First-principles data

IrO2 (P4_2/mnm), rhodium diffusing interstitially / DFT (r2SCAN) / Bader charge of Rh (in the lowest state): 0.89 e / magnetic moment of Rh (in the lowest state): 0 μB / relaxation volume (in the lowest state): 13.6 Å³ / shortest Rh-O distance (in the lowest state): 2.03 Å / shortest Rh-Ir distance (in the lowest state): 2.49 Å